Relaxed structures from a DFT study of the As vacancy at the As core of the Frank partial of vacancy type in GaAs (F-43m)

They can include metastable forms and reference structures, such as a clean host or a free molecule. Learned potentials proposed many of the starting structures, and made any amorphous part.

The defect in the dipole's cell (As307Ga308, charge -1), relaxed in r2SCAN:
615
Lattice="21.3215 -21.2769 -1.8854 20.0624 21.2769 1.9412 0 0 16.0337" pbc="T T T"
Ga 26.29 -11.041 0.033
As 26.295 -8.583 0.032
Ga 21.705 -7.754 0.048
Ga 28.543 -7.616 0.01
As 33.075 -7.467 0.034
Ga 7.907 -6.573 0.044
As 21.716 -5.31 0.043
As 28.519 -5.206 0.021
As 14.862 -4.947 0.049
Ga 24.015 -4.544 0.036
Ga 17.205 -4.315 0.05
As 8.004 -4.088 0.03
Ga 30.563 -3.88 0.034
Ga 10.386 -3.459 -0.01
Ga 3.363 -2.955 0.036
As 24.11 -2.11 0.031
Ga 29.547 -1.698 0.042
Ga 19.556 -1.181 0.049
Ga 26.37 -1.222 0.02
As 19.102 -18.345 0.094
Ga 21.49 -17.582 0.099
As 21.58 -15.119 0.076
Ga 23.939 -14.34 0.066
Ga 16.943 -14.098 0.078
As 23.97 -11.876 0.052
As 17.001 -11.633 0.069
Ga 19.348 -10.948 0.063
Ga 12.431 -10.385 0.079
As 19.383 -8.5 0.056
As 12.452 -7.93 0.093
Ga 14.822 -7.374 0.056
Ga 35.279 -6.274 0.053
As 35.286 -3.743 0.051
Ga 37.643 -2.857 0.057
As 17.245 -1.902 0.064
As 3.504 -0.47 0.052
As 37.711 -0.359 0.052
Ga 9.461 7.565 1.801
As 14.088 7.589 1.921
As 9.532 10.025 1.88
As 16.305 10.993 1.95
Ga 11.69 11.318 1.916
Ga 27.457 -14.29 2.048
As 27.475 -11.788 2.046
Ga 29.691 -10.629 2.023
As 22.846 -8.589 2.049
As 29.766 -8.164 2.033
Ga 25.155 -7.768 2.039
Ga 31.9 -6.793 2.042
As 25.159 -5.317 2.036
Ga 20.614 -4.453 2.05
Ga 27.417 -4.387 2.024
As 31.897 -4.281 2.038
Ga 13.754 -4.017 2.029
As 4.526 -3.826 2.034
Ga 6.92 -3.138 2.03
Ga 34.061 -2.942 2.048
As 20.693 -2.019 2.046
As 27.736 -1.956 2.028
As 13.706 -1.617 2.039
Ga 22.996 -1.25 2.037
As 7.193 -0.631 2.027
As 34.067 -0.308 2.042
Ga 4.828 0.32 2.027
Ga 31.875 0.996 2.03
As 22.986 1.178 2.037
As 16.147 1.313 2.017
Ga 25.291 1.955 2.029
Ga 18.43 2.061 2.026
As 4.965 2.821 2.023
As 32.153 3.481 2.022
Ga 7.376 3.605 2.049
Ga 34.538 4.035 2.025
As 25.295 4.363 2.021
As 18.509 4.491 2.045
Ga 27.64 4.935 2.019
Ga 20.796 5.29 2.019
As 7.351 6.183 1.953
As 34.648 6.524 2.015
As 27.721 7.369 2.006
As 20.834 7.732 1.993
Ga 30.099 7.877 2.009
Ga 16.322 8.543 1.959
Ga 23.15 8.484 1.995
As 30.125 10.335 2.001
As 23.195 10.932 1.984
Ga 25.538 11.632 1.99
Ga 18.607 11.846 1.964
As 25.597 14.087 1.981
As 18.64 14.307 1.956
Ga 20.979 15.098 1.968
As 21.052 17.559 1.962
As 22.676 -18.41 2.108
Ga 17.934 -17.491 2.097
As 25.115 -15.15 2.075
As 18.059 -15.012 2.082
Ga 20.422 -14.279 2.08
As 20.48 -11.816 2.067
As 13.546 -11.325 2.072
Ga 22.817 -11.046 2.057
Ga 15.9 -10.708 2.073
As 15.927 -8.259 2.07
Ga 18.274 -7.617 2.06
As 8.973 -7.538 2.055
Ga 11.321 -6.923 2.064
As 18.302 -5.183 2.057
As 11.355 -4.436 2.078
Ga 16.094 -1.074 2.087
Ga 38.953 0.451 2.054
Ga 13.944 5.185 2.137
As 11.53 4.722 2.616
As 12.611 1.56 3.14
As 10.836 6.89 3.677
Ga 12.904 8.251 3.903
As 12.899 10.688 3.923
As 15.154 14.235 3.944
As 17.508 17.591 3.95
Ga 26.278 -11.041 4.05
As 26.288 -8.581 4.046
As 12.452 -7.916 4.044
Ga 28.521 -7.584 4.029
As 33.082 -7.482 4.043
As 21.721 -5.313 4.05
As 28.508 -5.185 4.035
Ga 24.02 -4.546 4.042
Ga 30.564 -3.88 4.039
As 35.286 -3.745 4.05
Ga 3.366 -2.957 4.03
As 24.112 -2.112 4.042
Ga 29.549 -1.698 4.014
Ga 19.564 -1.17 4.044
Ga 26.373 -1.228 4.04
As 3.509 -0.474 4.007
Ga 1.168 0.393 4.001
As 30.535 0.502 4.038
Ga 35.359 0.513 4.039
As 26.401 1.153 4.04
Ga 21.826 2.014 4.028
Ga 14.869 2.072 3.955
As 35.613 3.048 4.034
Ga 3.745 3.649 4.007
As 28.732 4.124 4.042
As 21.898 4.449 4.029
Ga 31.12 4.487 4.038
Ga 24.205 5.194 4.038
Ga 17.397 5.313 4.045
As 31.207 6.947 4.018
Ga 33.572 7.491 4.021
As 24.265 7.626 4
As 17.425 7.753 3.988
Ga 26.605 8.287 3.987
Ga 19.719 8.571 3.999
As 26.645 10.724 3.988
As 19.747 11.023 3.976
Ga 29.019 11.276 3.999
Ga 15.134 11.753 3.952
Ga 22.073 11.795 3.984
As 22.128 14.253 3.974
Ga 24.484 14.98 3.985
Ga 17.47 15.119 3.957
Ga 19.877 18.395 3.96
As 19.972 20.873 3.953
As 19.103 -18.347 4.105
Ga 21.491 -17.587 4.112
As 21.579 -15.123 4.088
Ga 23.936 -14.345 4.081
Ga 16.941 -14.104 4.083
As 23.963 -11.88 4.064
As 17.001 -11.639 4.073
Ga 19.348 -10.95 4.07
Ga 12.437 -10.372 4.06
As 19.385 -8.501 4.061
Ga 21.708 -7.757 4.054
Ga 14.814 -7.337 4.068
Ga 7.867 -6.613 4.06
Ga 35.281 -6.276 4.058
As 14.84 -4.897 4.059
Ga 17.197 -4.321 4.065
As 7.916 -4.142 4.064
Ga 37.643 -2.857 4.065
As 17.26 -1.91 4.061
Ga 12.699 -0.625 4.102
As 37.71 -0.358 4.056
As 19.524 1.258 4.053
As 8.546 2.618 4.08
As 15.139 4.463 4.097
Ga 10.287 -3.603 4.181
Ga 8.246 0.118 4.167
Ga 11.041 3.005 4.314
As 10.362 -1.187 4.821
Ga 28.614 1.832 4.796
Ga 9.559 7.316 5.803
As 9.601 9.869 5.842
As 7.343 6.144 5.915
As 13.989 7.508 5.947
Ga 11.693 11.293 5.926
As 27.49 -11.805 6.042
Ga 29.72 -10.67 5.964
As 29.778 -8.191 6.007
Ga 25.155 -7.763 6.05
Ga 31.901 -6.795 6.041
As 25.161 -5.313 6.046
Ga 27.418 -4.379 6.043
As 31.897 -4.279 6.045
As 4.476 -3.847 6.047
As 27.757 -1.95 6.039
Ga 22.98 -1.259 6.043
Ga 4.665 0.337 6.044
Ga 31.934 0.875 6.04
As 22.933 1.168 6.028
Ga 25.212 1.915 6.026
Ga 18.35 2.098 6.045
As 4.943 2.82 6.015
As 32.149 3.418 6.031
Ga 7.368 3.595 6.038
Ga 34.522 4.026 6.037
As 25.334 4.346 6.023
Ga 27.663 5.069 6.022
Ga 20.793 5.285 6.038
As 34.645 6.515 6.028
As 27.706 7.467 6.011
As 20.851 7.729 5.999
Ga 30.102 7.898 6.015
Ga 16.243 8.499 5.982
Ga 23.161 8.482 6.003
As 30.132 10.352 6.007
As 23.189 10.924 5.991
As 16.284 10.966 5.965
Ga 25.533 11.596 5.998
Ga 18.592 11.835 5.976
As 25.57 14.049 5.993
As 18.632 14.3 5.965
Ga 20.975 15.094 5.974
As 21.052 17.557 5.965
As 22.686 -18.409 6.123
Ga 17.932 -17.491 6.105
As 25.134 -15.15 6.083
As 18.056 -15.012 6.09
Ga 20.418 -14.28 6.088
Ga 27.493 -14.313 6.058
As 20.479 -11.817 6.074
As 13.534 -11.303 6.078
Ga 22.814 -11.046 6.067
Ga 15.895 -10.717 6.072
As 22.847 -8.588 6.058
As 15.924 -8.271 6.06
As 8.976 -7.56 6.062
Ga 18.272 -7.628 6.066
Ga 11.362 -7.071 6.078
As 18.3 -5.198 6.061
As 11.416 -4.646 6.086
Ga 20.611 -4.461 6.053
Ga 13.748 -3.977 6.069
Ga 6.844 -3.158 6.069
Ga 34.077 -2.96 6.056
As 20.674 -2.029 6.051
As 13.839 -1.533 6.091
Ga 16.194 -1.02 6.065
As 6.921 -0.633 6.1
As 34.127 -0.34 6.051
Ga 38.962 0.448 6.063
As 16.012 1.378 6.063
As 18.495 4.525 6.067
Ga 13.887 5.056 6.087
As 12.087 3.436 6.445
As 10.387 -1.172 7.344
Ga 28.611 1.837 7.269
As 10.701 6.864 7.868
Ga 12.83 8.19 7.946
As 12.878 10.653 7.942
Ga 26.29 -11.041 8.05
As 26.297 -8.583 8.049
Ga 28.545 -7.616 8.027
As 28.52 -5.207 8.038
As 14.849 -4.945 8.047
Ga 24.019 -4.545 8.049
Ga 30.564 -3.884 8.049
Ga 10.289 -3.599 7.993
As 24.119 -2.111 8.041
Ga 26.377 -1.221 8.032
Ga 8.337 0.211 7.978
Ga 1.163 0.394 8.045
As 30.53 0.505 8.038
As 26.397 1.159 8.021
As 19.559 1.256 8.017
Ga 21.856 2.012 8.036
As 35.612 3.045 8.041
Ga 3.764 3.649 8.017
As 28.729 4.132 8.011
As 21.914 4.448 8.036
Ga 31.118 4.49 8.018
Ga 24.217 5.192 8.013
As 31.206 6.949 8.018
Ga 33.566 7.506 8.025
As 24.265 7.623 8.013
As 17.443 7.77 7.985
Ga 26.604 8.28 8.033
Ga 19.735 8.577 7.993
As 26.638 10.714 8.014
As 19.749 11.026 7.983
Ga 29.01 11.262 8.011
Ga 15.114 11.745 7.961
Ga 22.072 11.791 7.992
As 15.148 14.234 7.954
As 22.115 14.246 7.983
Ga 24.464 14.962 7.99
Ga 17.468 15.121 7.966
As 17.51 17.594 7.958
Ga 19.885 18.399 7.968
As 19.998 20.877 7.962
As 19.102 -18.345 8.112
Ga 21.489 -17.583 8.117
As 21.58 -15.12 8.093
Ga 23.938 -14.34 8.083
Ga 16.942 -14.099 8.092
As 23.971 -11.877 8.068
As 17 -11.635 8.079
Ga 19.348 -10.953 8.077
Ga 12.428 -10.387 8.097
As 19.387 -8.507 8.067
As 12.447 -7.932 8.109
Ga 21.708 -7.758 8.061
As 33.077 -7.467 8.055
Ga 14.817 -7.375 8.061
Ga 7.87 -6.628 8.063
Ga 35.281 -6.274 8.073
As 21.721 -5.315 8.054
Ga 17.198 -4.327 8.062
As 7.924 -4.161 8.053
As 35.287 -3.744 8.07
Ga 3.36 -2.956 8.054
Ga 37.645 -2.858 8.076
As 17.254 -1.911 8.071
Ga 29.551 -1.699 8.053
Ga 19.565 -1.174 8.062
Ga 12.721 -0.581 8.082
As 3.498 -0.471 8.073
As 37.712 -0.359 8.07
Ga 35.36 0.511 8.064
As 8.58 2.823 8.067
As 15.107 4.512 8.129
Ga 17.38 5.338 8.081
Ga 14.959 2.103 8.188
Ga 10.729 4.363 8.216
As 12.608 1.746 8.87
Ga 9.467 7.571 9.821
As 9.533 10.028 9.904
Ga 11.692 11.319 9.939
Ga 29.689 -10.626 10.044
Ga 27.417 -4.385 10.04
As 20.712 -2.025 10.047
As 27.738 -1.953 10.044
Ga 23.011 -1.25 10.047
Ga 31.873 0.996 10.047
As 22.997 1.177 10.039
Ga 25.299 1.956 10.039
As 4.966 2.819 10.04
As 32.151 3.482 10.039
Ga 34.536 4.036 10.042
As 25.294 4.364 10.039
Ga 27.638 4.935 10.037
Ga 20.816 5.297 10.043
As 7.355 6.183 9.967
As 34.646 6.524 10.031
As 27.72 7.369 10.023
As 14.088 7.638 9.952
As 20.84 7.737 10.011
Ga 30.098 7.876 10.026
Ga 23.153 8.48 10.015
Ga 16.332 8.567 9.985
As 30.123 10.333 10.017
As 23.187 10.924 10.001
As 16.308 11.012 9.972
Ga 25.526 11.611 10.008
Ga 18.612 11.857 9.984
As 25.566 14.058 9.998
As 18.64 14.315 9.975
Ga 20.98 15.101 9.987
As 21.05 17.561 9.98
As 22.678 -18.41 10.126
Ga 17.933 -17.49 10.114
As 25.115 -15.15 10.091
As 18.058 -15.011 10.098
Ga 20.421 -14.279 10.097
Ga 27.457 -14.291 10.062
As 20.48 -11.817 10.083
As 27.474 -11.788 10.063
As 13.544 -11.325 10.091
Ga 22.816 -11.047 10.073
Ga 15.9 -10.714 10.083
As 22.846 -8.589 10.065
As 15.928 -8.268 10.072
As 29.765 -8.162 10.053
Ga 25.155 -7.767 10.055
As 8.964 -7.553 10.075
Ga 18.277 -7.63 10.069
Ga 11.313 -6.94 10.089
Ga 31.9 -6.792 10.061
As 25.159 -5.316 10.052
As 18.311 -5.198 10.058
As 11.329 -4.455 10.103
Ga 20.621 -4.46 10.058
As 31.895 -4.28 10.057
Ga 13.743 -4.107 10.061
As 4.515 -3.832 10.056
Ga 6.907 -3.157 10.058
Ga 34.06 -2.942 10.066
As 13.724 -1.714 10.055
Ga 16.103 -1.085 10.066
As 7.186 -0.646 10.06
As 34.065 -0.308 10.059
Ga 4.823 0.317 10.052
Ga 38.953 0.45 10.074
As 16.266 1.306 10.057
Ga 18.529 2.083 10.051
Ga 7.376 3.605 10.055
As 18.531 4.514 10.062
Ga 13.986 5.241 10.16
As 11.56 4.737 10.611
As 12.763 1.497 11.402
As 10.84 6.884 11.699
Ga 12.9 8.255 11.942
Ga 28.517 -7.581 12.047
As 17.293 -1.935 12.026
Ga 29.548 -1.697 12.041
Ga 19.591 -1.18 12.042
As 3.515 -0.475 12.034
Ga 1.171 0.393 12.023
Ga 21.874 2.013 12.046
Ga 15.072 2.085 12.002
Ga 3.749 3.648 12.025
As 31.206 6.946 12.036
Ga 33.57 7.491 12.039
As 24.265 7.624 12.021
As 17.431 7.761 12.009
Ga 26.605 8.283 12.007
Ga 19.725 8.574 12.017
As 12.896 10.692 11.952
As 26.641 10.717 12.007
As 19.746 11.025 11.996
Ga 29.015 11.264 12.02
Ga 15.134 11.752 11.978
Ga 22.072 11.794 12.003
As 15.154 14.235 11.966
As 22.123 14.251 11.994
Ga 24.478 14.973 12.005
Ga 17.471 15.119 11.979
As 17.508 17.591 11.97
Ga 19.878 18.394 11.981
As 19.972 20.872 11.976
As 19.103 -18.345 12.122
Ga 21.492 -17.586 12.129
As 21.578 -15.122 12.105
Ga 23.935 -14.344 12.097
Ga 16.941 -14.103 12.1
As 23.961 -11.878 12.082
As 17 -11.638 12.089
Ga 19.348 -10.95 12.087
Ga 26.276 -11.041 12.066
Ga 12.434 -10.373 12.081
As 26.286 -8.58 12.063
As 19.385 -8.502 12.078
As 12.451 -7.917 12.07
Ga 21.707 -7.757 12.07
As 33.08 -7.479 12.064
Ga 14.824 -7.376 12.084
Ga 7.869 -6.614 12.08
Ga 35.28 -6.275 12.078
As 21.72 -5.313 12.065
As 28.504 -5.182 12.054
As 14.861 -4.95 12.073
Ga 24.02 -4.546 12.059
Ga 17.211 -4.344 12.063
As 7.922 -4.14 12.088
Ga 30.561 -3.879 12.058
As 35.285 -3.744 12.069
Ga 3.366 -2.959 12.055
Ga 37.642 -2.856 12.083
As 24.113 -2.111 12.06
Ga 26.374 -1.227 12.059
Ga 12.752 -0.794 12.124
As 37.709 -0.358 12.075
As 30.533 0.504 12.057
Ga 35.358 0.514 12.056
As 19.588 1.248 12.068
As 26.398 1.155 12.058
As 8.559 2.621 12.084
As 35.612 3.049 12.051
As 28.731 4.125 12.06
As 21.903 4.449 12.057
As 15.156 4.48 12.121
Ga 31.119 4.487 12.056
Ga 24.209 5.194 12.061
Ga 17.415 5.324 12.069
Ga 10.291 -3.597 12.229
Ga 8.272 0.122 12.186
Ga 11.043 3.067 12.339
Ga 28.611 1.833 12.816
As 10.399 -1.168 12.871
Ga 9.554 7.316 13.82
As 7.341 6.146 13.93
As 9.598 9.868 13.861
Ga 29.715 -10.668 13.98
As 29.776 -8.189 14.023
Ga 16.243 -1.068 14.026
As 4.953 2.822 14.029
As 32.149 3.418 14.048
As 25.336 4.345 14.045
Ga 27.665 5.068 14.043
As 34.645 6.516 14.045
As 13.984 7.467 13.973
As 27.706 7.466 14.031
As 20.847 7.724 14.018
Ga 30.102 7.895 14.035
Ga 16.235 8.473 14.01
Ga 23.158 8.48 14.024
As 30.131 10.349 14.027
As 16.281 10.946 13.987
As 23.187 10.922 14.009
Ga 11.689 11.297 13.951
Ga 25.532 11.595 14.017
Ga 18.586 11.824 13.998
As 25.571 14.049 14.012
As 18.63 14.291 13.986
Ga 20.973 15.089 13.995
As 21.052 17.554 13.986
As 22.689 -18.408 14.137
Ga 17.932 -17.49 14.122
As 25.133 -15.15 14.099
As 18.056 -15.009 14.108
Ga 20.417 -14.277 14.106
Ga 27.491 -14.313 14.076
As 20.477 -11.814 14.093
As 27.488 -11.805 14.059
As 13.536 -11.305 14.097
Ga 22.812 -11.043 14.085
Ga 15.899 -10.722 14.094
As 22.844 -8.585 14.077
As 15.928 -8.279 14.087
Ga 25.152 -7.762 14.068
As 8.982 -7.552 14.081
Ga 18.273 -7.627 14.084
Ga 11.363 -7.056 14.105
Ga 31.897 -6.789 14.058
As 25.158 -5.311 14.066
As 18.301 -5.195 14.079
As 11.434 -4.625 14.125
Ga 20.612 -4.462 14.069
Ga 27.415 -4.377 14.062
As 31.895 -4.275 14.063
Ga 13.784 -4.034 14.081
As 4.487 -3.844 14.067
Ga 6.859 -3.144 14.091
Ga 34.075 -2.957 14.073
As 20.673 -2.03 14.069
As 27.753 -1.948 14.06
As 13.907 -1.618 14.098
Ga 22.979 -1.26 14.063
As 6.96 -0.622 14.128
As 34.125 -0.338 14.068
Ga 4.691 0.338 14.065
Ga 38.961 0.449 14.08
Ga 31.933 0.876 14.058
As 22.941 1.167 14.061
As 16.124 1.331 14.063
Ga 25.218 1.914 14.054
Ga 18.425 2.085 14.056
Ga 7.378 3.599 14.054
Ga 34.522 4.026 14.053
As 18.483 4.51 14.095
Ga 13.866 5.005 14.121
Ga 20.783 5.282 14.066
As 12.117 3.334 14.493
Ga 28.611 1.835 15.29
As 10.601 -0.976 15.405
As 10.695 6.845 15.881
Ga 13.102 -0.235 16.028
Ga 8.411 0.227 15.994
As 26.398 1.158 16.048
Ga 3.769 3.65 16.033
As 28.731 4.13 16.029
Ga 31.12 4.489 16.037
Ga 24.215 5.192 16.032
As 31.207 6.948 16.037
Ga 33.567 7.505 16.043
As 24.265 7.624 16.031
As 17.399 7.673 16.004
Ga 12.83 8.172 15.964
Ga 19.695 8.528 16.011
As 12.876 10.639 15.958
As 26.641 10.718 16.032
As 19.733 10.99 16.001
Ga 29.012 11.267 16.031
Ga 15.111 11.736 15.978
Ga 22.059 11.775 16.011
As 15.146 14.227 15.971
As 22.114 14.236 16.002
Ga 24.466 14.963 16.01
Ga 17.466 15.117 15.984
As 17.509 17.591 15.975
Ga 19.883 18.397 15.987
As 19.996 20.876 15.98
Ga 1.167 0.395 16.058
As 30.531 0.504 16.056
Ga 35.36 0.512 16.08
As 19.558 1.249 16.059
Ga 14.705 1.767 16.066
Ga 21.852 2.009 16.069
As 8.583 2.84 16.09
As 35.613 3.046 16.058
As 21.912 4.444 16.056
Ga 17.269 5.205 16.112
Ga 26.604 8.284 16.052
As 14.977 4.266 16.162
Ga 10.739 4.357 16.227
